Q: What does r2SCAN+rVV10 give for the reaction Hf* + CF3COOH(g) → Hf(CF3COO)* + H* (on O) at a top Hf atom (originally bonded to 5 O) on amorphous HfO2 with an unpassivated surface (1.19 nm^2 surface supercell) (remark: not checked against measurements; one patch of a glass that a learned potential made)?
A: The reaction energy of the ligand's uptake is -3.01 eV.

Task: estimate the DFT-PBEsol result for the open [11-2] step on the (111) surface of NiSi2 (fluorite structure, unreconstructed, terrace ending in a whole Si-Ni-Si layer, one layer high, from the vicinal (021) surface with terraces 3.8 Å wide, second lowest-energy edge termination in PBEsol at midway chemical potentials, whose least coordinated atom is Ni with 4 neighbours, with 1 fewer Si atom per period than the crystal and its terraces would have, for the Ni atom with 4 neighbours within 2.80 Å).
Answer: outward displacement from the bulk position normal to the vicinal surface -0.24 Å, mean signed deviation of bond lengths from their bulk values -4.6 % and occupied d-band center relative to the Fermi level -2.23 eV

Task: estimate the harmonic transition-state theory on r2SCAN+rVV10//rev-vdW-DF2 result for the reaction cyclo[C(C(C)(CH2))CCC(CH3)(O)CHCH]* + O* → cyclo[C(C(C)(CH))CCC(CH3)(O)CHCH]* + OH* on Ru(10-11) (remark: the same calculation in rev-vdW-DF2 missed its lab check on barriers).
Answer: log10 k_fwd (s⁻¹ per site, unit coverages) at 200 °C -5.3, log10 k_fwd (s⁻¹ per site, unit coverages) at 300 °C -2.1, log10 k_fwd (s⁻¹ per site, unit coverages) at 400 °C 0.2 and log10 of the reverse rate coefficient in s⁻¹ per surface site at 300 °C, for unit coverages of the reacting species 2.6

Task: estimate the r2SCAN+rVV10 result for the band of the twist of BH2 bonded to two Si (mixed with the wag of H bonded to B and Si; one mode per cell) at the reacting site after the step B2H6(g) → BH3* + BH3(g) (at the two atoms of one dimer (bare Si and bare Si)) on otherwise H-covered Si(001)-2×1 (2.4 nm² cell) (remark: not checked against measurements; this method's intensities are noisy on Si and Ge, and weak ones by twofold or more; the product may have lower forms).
Answer: out-of-plane IR intensity per cell 0.1 km/mol

Q: What does DFT-PBEsol give for Ta (space group Im-3m) ([100] tensile deformation with full transverse and shear relaxation) (remark: the same calculation in r2SCAN missed its lab check)?
A: The ideal tensile strength σ_ideal at the first Cauchy stress maximum is 15.1 GPa.

Task: estimate the PBEsol on rescaled r2SCAN geometries result for a freestanding 3.03 nm thick membrane with (110) surface orientation, made of Cu (space group Fm-3m) (at 300 K, for charge transport in the [1-10] direction in a slab of 24 atomic planes) (remark: not checked against measurements).
Answer: ballistic conductance per unit width for a Fermi level shift of -0.2 eV 45.5 G₀/nm, ballistic conductance per unit width for a Fermi level shift of -0.1 eV 45.3 G₀/nm, ballistic conductance per unit width for a Fermi level shift of +0.1 eV 45.1 G₀/nm and ballistic conductance per unit width for a Fermi level shift of +0.2 eV 45.6 G₀/nm

Task: estimate the r2SCAN+rVV10 result for one Co atom on free-standing graphene with a divacancy whose 4 rim atoms are each terminated by one H (at the lowest-energy site) (remark: the spin state depends on the k-mesh).
Answer: Hirshfeld moment on Co 0.39 Bohr magnetons and total spin magnetic moment 1 Bohr magnetons

Task: estimate the LAK on r2SCAN geometries result for Si (Fd-3m) with Bi on 1.85% of the Si sites (9.2×10²⁰ cm⁻³) (periodic array of neutral dopants, at the undoped r2SCAN lattice, no spin-orbit coupling) (remark: not checked against measurements).
Answer: rms electron–impurity matrix element times supercell volume at momentum transfer 1.09 Å⁻¹, 0.14 eV from the band edge 53 eV Å³

Q: What does r2SCAN+rVV10//rev-vdW-DF2 give for cyclo[CH(SiI2)CHCHCHCH] adsorbed on Ni-terminated δ-Ni2Si(100) (axes b < a < c) (remark: the same calculation in rev-vdW-DF2 missed its lab check)?
A: The formation energy (gas-phase reference states: HI, SiH4, CH4, H2) is 1.05 eV.

Task: estimate the r2SCAN+rVV10 result for monoclinic ZrO2 (P21/c) with 6.25% of its metal sites occupied by Ge and 3.12% of its O sites empty, the vacancies being uncompensated (0 GPa, Zr30Ge2O62 quasirandom supercell, single configuration) (remark: not checked against measurements).
Answer: shortest axis of the pseudocubic unit cell 5.136 Å, intermediate pseudo-cubic cell parameter 5.207 Å and largest pseudocubic lattice parameter 5.323 Å

Q: What does r2SCAN+rVV10 give for a 6-atom Ru cluster on θ-TaN(0001) with a full layer of NH in the sites of the next N (putative global minimum, unreacted with the surface) (remark: this method missed its lab check; rests on an intact structure that is metastable against reacting with the surface; the program warned about an electronic state; the slab's magnetism may be an artefact; an idealized termination)?
A: The binding energy per atom relative to isolated adatoms (positive = bound) is 1.32 eV, the formation energy per metal atom (reference: bulk metal) is 2.83 eV, the binding energy per atom relative to free atoms (positive = bound) is 3.84 eV and the energy cost of dividing into two surface-bound clusters with 4 and 2 atoms is 3.48 eV.

Task: estimate the CCSD(T)//PBE0-D3(BJ) result for the gas-phase reaction [AlH2(OiPr)]2 → 2 AlH2(OiPr) (remark: not checked against measurements).
Answer: 298 K dissociation enthalpy 255.0 kJ/mol

Task: estimate the DFT (r2SCAN) result for molecular O2 trapped interstitially in an amorphous In/Ga/Zn oxide, In:Ga:Zn = 1:1:4 (located by a void, where at net charge 0 it sits as triplet molecular O2, one end forming a 2.48 Å Zn–O bond and the other O free of metal bonds, electron chemical potential at the CBM, referred to gaseous O2) (remark: a learned potential made the glass; not checked against measurements, and a related check on crystals missed; without dispersion; one site in one model).
Answer: formation energy at charge 0 0.53 eV, formation energy at charge -1 0.19 eV and formation energy at charge -2 0.02 eV

Q: What does PBEsol ΔSCF on r2SCAN+rVV10 geometries give for a Cl atom (bonded to Al and 2 Ru of the surface; one of 3 alike) of reacted SiMeCl3 (split into CH3Si (on Al and Ru) and 3 × Cl (on Al and Ru)) on bare RuAl(110) (coverage 1.00 per nm²) (remark: its lab check passed, but had no case like this; other products may be lower)?
A: The Cl 2p3/2 BE (vs. EF, one-point calibration to experiment) is 199.00 eV.

Q: What does HSE06 on r2SCAN geometries give for an O atom (bonded to 3 In; 3.37 Å from the defect) at interstitial H (charge +1; as a hydroxyl; nearest metals Ga at 2.5 Å, Ga at 2.6 Å, In at 2.6 Å, In at 2.7 Å and In at 2.7 Å) in amorphous InGaZnO4 (cooled at 3 K/ps) (remark: such values missed their lab check; a learned potential made the glass)?
A: The ¹⁷O NMR quadrupolar coupling parameter C_Q is 4.30 MHz.

Task: estimate the ωB97M-V//ωB97X-D3(BJ) result for gas-phase elimination of an atomic bromine anion from InClBr2⁻ to leave InClBr (remark: not checked against measurements).
Answer: D(0 K) 2.31 eV